Simulation summary

compound & space group & functional & result \\
\hline
OPdY$_{3}$ & Cmcm & r2SCAN & κ-weighted median phonon MFP (r2SCAN, BTE, 300 K) 12.9 nm; four-phonon scattering fraction for heat-carrying modes at 300 K from the Boltzmann transport equation with r2SCAN 9.1 %; increase in κ$_{L}$ from natural abundance to isotopically pure at 300 K in r2SCAN 0.35 % \\
Ga$_{2}$MnS$_{4}$ & I$\bar{4}$ & r2SCAN+rVV10 & κ-weighted median phonon MFP (r2SCAN, BTE, 300 K) 111.0 nm; four-phonon scattering fraction for heat-carrying modes at 300 K from the Boltzmann transport equation with r2SCAN 8.8 % \\
AlGeNd & I4$_{1}$md & r2SCAN & κ-weighted median phonon MFP (r2SCAN, BTE, 300 K) 54.0 nm; four-phonon scattering fraction for heat-carrying modes at 300 K from the Boltzmann transport equation with r2SCAN 9.0 % \\
AlGdO$_{3}$ perovskite & Pnma & r2SCAN & κ-weighted median phonon MFP (r2SCAN, BTE, 300 K) 82.5 nm; four-phonon scattering fraction for heat-carrying modes at 300 K from the Boltzmann transport equation with r2SCAN 4.0 % \\
In$_{5}$Sb$_{3}$SnTe & P1 & r2SCAN+rVV10 & κ-weighted median phonon MFP (r2SCAN, BTE, 300 K) 160.4 nm; four-phonon scattering fraction for heat-carrying modes at 300 K from the Boltzmann transport equation with r2SCAN 19.0 % \\
CaFeF5 & P21/c & r2SCAN & κ-weighted median phonon MFP (r2SCAN, BTE, 300 K) 7.0 nm; four-phonon scattering fraction for heat-carrying modes at 300 K from the Boltzmann transport equation with r2SCAN 24.5 % \\
CuMnO$_{2}$ & C2/m & r2SCAN & κ-weighted median phonon MFP (r2SCAN, BTE, 300 K) 92.2 nm; four-phonon scattering fraction for heat-carrying modes at 300 K from the Boltzmann transport equation with r2SCAN 13.9 % \\
HfSbTe & Immm & r2SCAN & κ-weighted median phonon MFP (r2SCAN, BTE, 300 K) 39.0 nm; 4ph share of heat-carrying phonon scattering at T = 300 K in r2SCAN 7.39 % \\
HgWN2 & P63/mmc & r2SCAN & κ-weighted median phonon MFP (r2SCAN, BTE, 300 K) 138.4 nm; four-phonon scattering fraction for heat-carrying modes at 300 K from the Boltzmann transport equation with r2SCAN 7.8 %; r2SCAN lattice thermal conductivity for 50 nm grains normalized to the bulk value at 300 K 32.2 % \\
pyrite-type O$_{2}$Pb & Pa$\bar{3}$ & r2SCAN & κ-weighted median phonon MFP (r2SCAN, BTE, 300 K) 8.2 nm; four-phonon scattering fraction for heat-carrying modes at 300 K from the Boltzmann transport equation with r2SCAN 15.0 %; increase in κ$_{L}$ from natural abundance to isotopically pure at 300 K in r2SCAN 0.1 % \\
ZrAsTe & Immm & r2SCAN+rVV10 & κ-weighted median phonon MFP (r2SCAN, BTE, 300 K) 49.0 nm; four-phonon scattering fraction for heat-carrying modes at 300 K from the Boltzmann transport equation with r2SCAN 3.8 % \\
ZrTeSe & P3m1 & r2SCAN+rVV10 & κ-weighted median phonon MFP (r2SCAN, BTE, 300 K) 53.7 nm; four-phonon scattering fraction for heat-carrying modes at 300 K from the Boltzmann transport equation with r2SCAN 5.3 % \\
clinokurchatovite B$_{2}$CaMgO$_{5}$ & - & r2SCAN & κ-weighted median phonon MFP (r2SCAN, BTE, 300 K) 30.9 nm; r2SCAN-BTE orientationally averaged lattice thermal conductivity at 300 K in the isotopically pure limit 4.94 W/mK; four-phonon scattering fraction for heat-carrying modes at 300 K from the Boltzmann transport equation with r2SCAN 6.1 % \\
BiSe$_{3}$Y & R3m & r2SCAN+rVV10 & κ-weighted median phonon MFP (r2SCAN, BTE, 300 K) 39.6 nm; four-phonon scattering fraction for heat-carrying modes at 300 K from the Boltzmann transport equation with r2SCAN 6.6 % \\
Tb2CTe & P63/mmc, No. 194 & r2SCAN & κ-weighted median phonon MFP (r2SCAN, BTE, 300 K) 14.6 nm; four-phonon scattering fraction for heat-carrying modes at 300 K from the Boltzmann transport equation with r2SCAN 12.0 % \\
AsSc$_{3}$Te$_{3}$ & P2$_{1}$/m & r2SCAN & κ-weighted median phonon MFP (r2SCAN, BTE, 300 K) 41.1 nm; four-phonon scattering fraction for heat-carrying modes at 300 K from the Boltzmann transport equation with r2SCAN 4.9 % \\
FeMn$_{2}$O$_{6}$Ta & R3 & r2SCAN & κ-weighted median phonon MFP (r2SCAN, BTE, 300 K) 44.4 nm; four-phonon scattering fraction for heat-carrying modes at 300 K from the Boltzmann transport equation with r2SCAN 6.3 % \\
CuIn2AsTe2 & I-4m2, No. 119 & r2SCAN & κ-weighted median phonon MFP (r2SCAN, BTE, 300 K) 115.0 nm; four-phonon scattering fraction for heat-carrying modes at 300 K from the Boltzmann transport equation with r2SCAN 16.6 %; increase in κ$_{L}$ from natural abundance to isotopically pure at 300 K in r2SCAN 1.05 % \\
Cu$_{3}$InTe$_{4}$ & P$\bar{4}$m2 & r2SCAN & κ-weighted median phonon MFP (r2SCAN, BTE, 300 K) 74.5 nm; four-phonon scattering fraction for heat-carrying modes at 300 K from the Boltzmann transport equation with r2SCAN 20.6 % \\
As$_{2}$Gd$_{3}$Te & P$\bar{3}$m1 & r2SCAN & κ-weighted median phonon MFP (r2SCAN, BTE, 300 K) 58.5 nm; four-phonon scattering fraction for heat-carrying modes at 300 K from the Boltzmann transport equation with r2SCAN 8.7 % \\